We ran scalar-relativistic CCSD(T) on the isolated neutral Ti–Pt diatomic system (b = 0 trajectory on the lowest electronic state found, as a function of relative translational energy) (remark: not checked against measurements) and found that its minimum interatomic separation R$_{min}$ in a collision at 300 eV is 0.854 Å, its minimum interatomic separation R$_{min}$ in a collision at 1000 eV is 0.636 Å and its minimum interatomic separation R$_{min}$ in a collision at 3000 eV is 0.4544 Å.
We ran r2SCAN meta-GGA on NTi (#225) (under hydrostatic tension) (remark: run without spin, though a magnetic state lies lower at the highest stress) and found that its dilatation (V − V$_0$)/V$_0$ at mean linear strain ε$_m$ = 0.8% is 2.4 %, its dilatation (V − V$_0$)/V$_0$ at mean linear strain ε$_m$ = 2% is 6.1 % and its dilatation (V − V$_0$)/V$_0$ at mean linear strain ε$_m$ = 4% is 12.5 %.
When O substituting for Si at the (001) stacking fault in Si$_2$Ti (#70) (displacement vector 1/4[110], lattice parameters b < a < c) is calculated with PBEsol on r2SCAN geometries (remark: not checked against measurements; the reference site may not be converged; a lower structure may be missing), the segregation energy at the site closest to the fault plane (negative = bound) is -0.196 eV.
When the reaction Hf(NMe2)4 → Hf(NMe2)3* + NMe2* (Hf(NMe2)4 = tetrakis(dimethylamido)hafnium) at a full inhibitor layer of trimethylamine (bound by NMe3 → C3H8N* + ½ H2; 3.2 per nm²), less one molecule per cell, on clean Ru(0001) (in-plane cell area 1.57 nm², pressure of the gas 10 Pa) is calculated with transition-state theory on rev-vdW-DF2//r2SCAN+rVV10 (remark: not checked against measurements; from a constrained structure, not a true saddle; the inhibitors move aside, over an unknown barrier; the product can fall back, so it assumes a further step that takes 1 s; with estimated vibrations), the base-10 logarithm of the per-site net rate in s⁻¹ at 150 °C, assuming no competing reactions is -15.7, the base-10 logarithm of the per-site net rate in s⁻¹ at 250 °C, assuming no competing reactions is -16.5 and the base-10 logarithm of the per-site net rate in s⁻¹ at 350 °C, assuming no competing reactions is -17.0.